DFT results

Y at the Σ5 (001) twist grain boundary in fcc Cu, area per solute atom of 0.64 nm² | PBEsol (remark: only its sign in r2SCAN was checked against measurements) | ΔW_sep per solute atom (Rice-Wang), solute at the most stable site of either fracture surface, negative for embrittlement: -0.69 eV
Cu(111)/Si-terminated 3C-SiC(111) coincidence interface containing V, one impurity atom per 0.72 nm², near-coincidence match of 13:9 surface cells, in-plane rotation 13.9°, misfit accommodated by straining SiC -1.4% and -1.4% | RPBE (remark: the same calculation in r2SCAN missed its lab check; an idealized interface, with no sites tried inside the SiC; the conductor would break within itself first; includes a transfer of charge that parted faces wouldn't have) | effect of solute on work of separation, per solute atom, Rice-Wang (positive = cohesion-enhancing, negative = embrittling), SiC-side fracture surface carrying the solute: 0.15 eV
Al-for-Ni substitution at the coincidence-site-lattice interface of NiSi₂(111) (Si-terminated) and TaN(0001) (WC-type, Ta-terminated), one impurity atom per 0.88 nm², near-coincidence match of 7:12 surface cells, in-plane rotation 10.9°, misfit accommodated by straining TaN -1% and -1% | RPBE (remark: the same calculation in r2SCAN missed its lab check; an idealized interface, with no sites tried inside the TaN; the conductor would break within itself first) | effect of solute on work of separation, per solute atom, Rice-Wang (positive = cohesion-enhancing, negative = embrittling), NiSi₂-side fracture surface carrying the solute: 0.61 eV
Co substituting for Al at the Σ3 (111)[1-10] symmetric tilt grain boundary in CsCl-type IrAl, one solute atom per 0.62 nm² | r2SCAN (remark: not checked against measurements; the fracture surfaces are metastable) | change in ideal work of separation per segregant atom, Rice-Wang thermodynamic model, segregant remaining at its as-fractured site (negative if embrittling): 0.43 eV | change in the Griffith work of interfacial separation due to the solute (solute left at the site where cleavage finds it): 0.11 J/m² | E(solute at its as-cleaved free-surface site) − E(solute substituted in bulk IrAl): 0.83 eV
Al substituting for Si at the (114)[1-10] symmetric tilt grain boundary in C11b MoSi2, one solute atom per 0.81 nm² | RPBE (remark: not checked against measurements; the fracture surfaces are metastable) | ΔW_sep per solute atom (Rice-Wang), solute at the most stable site of either fracture surface, negative for embrittlement: 0.00 eV
interstitial C at the coincidence interface of C54 TiSi2(001) with Si-terminated 3C-SiC(111), one solute atom per 0.59 nm², matched at 3:7 surface cells, rotated by 10.7°, SiC strained by 1.6% and 1%, with a the shortest axis and c the longest | r2SCAN (remark: this method missed its lab check; an idealized interface, with no sites tried inside the SiC; on the faces it's nearly two separate defects) | effect of solute on work of separation, per solute atom, Rice-Wang (positive = cohesion-enhancing, negative = embrittling), TiSi₂-side fracture surface carrying the solute: -0.33 eV | areal change in work of separation caused by the solute (negative if embrittling), solute on the TiSi₂ fracture surface: -0.09 J/m²
Mo segregant at the coincidence interface between Cu(111) and β-Si₃N₄(0001), one impurity atom per 0.50 nm², near-coincidence match of 9:1 surface cells, in-plane rotation 0°, misfit accommodated by straining Si₃N₄ -0.3% and -0.3% | PBEsol (remark: the same calculation in r2SCAN missed its lab check; an idealized interface, with no sites tried inside the Si3N4; the fracture surfaces are metastable; the conductor would break within itself first; holds only for this coverage, as the guest rebuilds the face; includes a transfer of charge that parted faces wouldn't have) | effect of solute on work of separation, per solute atom, Rice-Wang (positive = cohesion-enhancing, negative = embrittling), Si₃N₄-side fracture surface carrying the solute: -0.66 eV
Nb at the Σ11 (113)[1-10] symmetric tilt grain boundary in fcc Rh, one solute atom per 0.84 nm² | PBEsol (remark: only its sign in r2SCAN was checked against measurements) | ΔW_sep per solute atom (Rice-Wang), solute at the most stable site of either fracture surface, negative for embrittlement: -0.03 eV
P on a Ru site at the Σ9 (221)[11̄0] symmetric tilt grain boundary of CsCl-structured RuAl, area per solute atom of 0.80 nm² | RPBE (remark: not checked against measurements; the fracture surfaces are metastable) | ΔW_sep per solute atom (Rice-Wang), solute at the most stable site of either fracture surface, negative for embrittlement: -1.70 eV
sigma-5 (210)[001] symmetric tilt grain boundary in fcc Au with H impurity, area per solute atom of 0.76 nm² | r2SCAN (remark: only its sign was checked against measurements) | ΔW_sep per solute atom (Rice-Wang), solute at the most stable site of either fracture surface, negative for embrittlement: -0.56 eV | change in work of separation per unit area (solute at its most stable site on either fracture surface): -0.12 J/m²
bcc W symmetric tilt Σ9 (221)/[11̄0] GB with Si solute, area per solute atom of 0.90 nm² | PBEsol (remark: only its sign in r2SCAN was checked against measurements) | ΔW_sep per solute atom (Rice-Wang), solute at the most stable site of either fracture surface, negative for embrittlement: -0.35 eV
W at the coincidence interface between Mo(110) and bilayer graphene, 1 solute atom/1.12 nm², supercell matching 16:22 surface cells, rotation θ = 6.2°, ε(graphene) = -0.1%, -2.6% | RPBE+D4 (remark: the same calculation in r2SCAN missed its lab check; an idealized interface, with no sites tried inside the graphene; its dispersion energy is unsure; its electronic state is unsure) | W_sep(with solute) − W_sep(clean) per solute atom (Rice-Wang, solute on the graphene fracture surface): 8.03 eV
As substituting for Si at the coincidence interface of tetragonal MoSi2(110) with bcc Ta(110), one solute atom per 1.06 nm², matched at 3:7 surface cells, rotated by 24.7°, Ta strained by 1.4% and -3.1% | PBEsol (remark: the same calculation in r2SCAN missed its lab check; an idealized interface, with no sites tried inside the Ta; the conductor would break within itself first) | Rice-Wang embrittlement energy per solute atom, signed negative for embrittlers and positive for cohesion enhancers, solute ending up on the Ta fracture surface: -1.03 eV
P at the coincidence interface of Rh(111) with two sheets of graphene, one solute atom per 0.81 nm², matched at 13:16 surface cells, rotated by 13.9°, graphene strained by -1.6% and -1.6% | RPBE+D4 (remark: the same calculation in r2SCAN missed its lab check; an idealized interface, with no sites tried inside the graphene; its dispersion energy is unsure; its electronic state is unsure) | W_sep(with solute) − W_sep(clean) per solute atom (Rice-Wang, solute on the graphene fracture surface): 5.75 eV
P substituting for Co at the coincidence interface of Si-terminated CoSi2(111) with N-terminated wurtzite AlN(000-1), one impurity atom per 1.10 nm², near-coincidence match of 9:13 surface cells, in-plane rotation 13.9°, misfit accommodated by straining AlN 0.7% and 0.7% | r2SCAN (remark: this method missed its lab check; an idealized interface, with no sites tried inside the AlN; the conductor would break within itself first) | effect of solute on work of separation, per solute atom, Rice-Wang (positive = cohesion-enhancing, negative = embrittling), CoSi₂-side fracture surface carrying the solute: -1.44 eV | areal change in work of separation caused by the solute (negative if embrittling), solute on the CoSi₂ fracture surface: -0.21 J/m²
As replacing Si at the NiSi₂(111)/α-quartz SiO₂(0001) coincidence interface (Si-terminated NiSi₂, O-terminated SiO₂), one impurity atom per 0.88 nm², near-coincidence match of 7:4 surface cells, in-plane rotation 19.1°, misfit accommodated by straining SiO₂ 2.4% and 2.4% | r2SCAN (remark: this method missed its lab check; an idealized interface, with no sites tried inside the SiO2; the partner has distorted; the conductor would break within itself first; the bare oxygen-rich face may have a lower form) | effect of solute on work of separation, per solute atom, Rice-Wang (positive = cohesion-enhancing, negative = embrittling), NiSi₂-side fracture surface carrying the solute: -0.80 eV | areal change in work of separation caused by the solute (negative if embrittling), solute on the NiSi₂ fracture surface: -0.15 J/m²
niobium at the coincidence-lattice interface of copper (111) with the nitrogen-terminated (0001) face of WC-type TaN, one impurity atom per 0.66 nm², near-coincidence match of 4:3 surface cells, in-plane rotation 30°, misfit accommodated by straining TaN -0.6% and -0.6% | RPBE (remark: the same calculation in r2SCAN missed its lab check; an idealized interface, with no sites tried inside the TaN; may depend strongly on the coverage; the two sides sheared, so it depends on the coverage; the fracture surfaces are metastable) | Rice-Wang embrittlement energy per solute atom, signed negative for embrittlers and positive for cohesion enhancers, solute ending up on the Cu fracture surface: 2.95 eV
W substituting for Ru at the coincidence interface of RuAl(110) with Ta-terminated WC-type TaN(0001), one solute atom per 1.51 nm², matched at 6:10 surface cells, rotated by 24.7°, TaN strained by 1.6% and -0.5% | r2SCAN (remark: this method missed its lab check; an idealized interface, with no sites tried inside the TaN; the host has moments that may be an artifact; the conductor would break within itself first) | effect of solute on work of separation, per solute atom, Rice-Wang (positive = cohesion-enhancing, negative = embrittling), TaN-side fracture surface carrying the solute: 0.89 eV | areal change in work of separation caused by the solute (negative if embrittling), solute on the TaN fracture surface: 0.09 J/m²
Co substituting for Al at the coincidence interface of NiAl(110) with O-terminated α-quartz SiO2(0001), one solute atom per 1.74 nm², matched at 15:8 surface cells, rotated by 30°, SiO2 strained by 2.9% and 0.8% | PBEsol (remark: the same calculation in r2SCAN missed its lab check; an idealized interface, with no sites tried inside the SiO2; the partner has distorted; the conductor would break within itself first; the fracture surfaces are metastable; the bare oxygen-rich face may have a lower form) | effect of solute on work of separation, per solute atom, Rice-Wang (positive = cohesion-enhancing, negative = embrittling), NiAl-side fracture surface carrying the solute: 0.08 eV
Al_Si substitutional defect at the coincidence-site interface of tetragonal-phase MoSi₂(110) and Ta-terminated WC-structured TaN(0001), one impurity atom per 0.71 nm², near-coincidence match of 4:9 surface cells, in-plane rotation 0.1°, misfit accommodated by straining TaN 2.8% and 2.5% | RPBE (remark: the same calculation in r2SCAN missed its lab check; an idealized interface, with no sites tried inside the TaN; the conductor would break within itself first) | effect of solute on work of separation, per solute atom, Rice-Wang (positive = cohesion-enhancing, negative = embrittling), MoSi₂-side fracture surface carrying the solute: -0.02 eV
Ag at the Σ5 (310)[001] symmetric tilt grain boundary in fcc Ir, one solute atom per 0.94 nm² | RPBE (remark: only its sign in r2SCAN was checked against measurements) | change in ideal work of separation per segregant atom, Rice-Wang thermodynamic model, segregant remaining at its as-fractured site (negative if embrittling): -0.59 eV
Ni at the Σ13 (431)[1̄11] symmetric tilt grain boundary in bcc Mo, area per solute atom of 1.01 nm² | PBEsol (remark: only its sign in r2SCAN was checked against measurements) | ΔW_sep per solute atom (Rice-Wang), solute at the most stable site of either fracture surface, negative for embrittlement: -0.20 eV
Co replacing Cu at the coincidence interface between the Al-terminated (001) face of θ-phase CuAl₂ and a graphene bilayer, 1 solute atom/1.08 nm², supercell matching 3:20 surface cells, rotation θ = 15°, ε(graphene) = 3.5%, -0.4% | rev-vdW-DF2 (remark: the same calculation in r2SCAN missed its lab check; an idealized interface, with no sites tried inside the graphene) | effect of solute on work of separation, per solute atom, Rice-Wang (positive = cohesion-enhancing, negative = embrittling), CuAl₂-side fracture surface carrying the solute: -0.03 eV
Sb atom replacing Si at the coincident-lattice interface between tetragonal MoSi₂(110) and the (0001) face of Ti, one solute atom per 0.71 nm², with Ti strained 2.8% and 2.5% to fit a 4:9 surface-cell match at 0.1° rotation | RPBE (remark: the same calculation in r2SCAN missed its lab check; an idealized interface, with no sites tried inside the Ti; a lower structure may exist; a lower, rearranged form isn't counted; the conductor would break within itself first) | effect of solute on work of separation, per solute atom, Rice-Wang (positive = cohesion-enhancing, negative = embrittling), MoSi₂-side fracture surface carrying the solute: -1.56 eV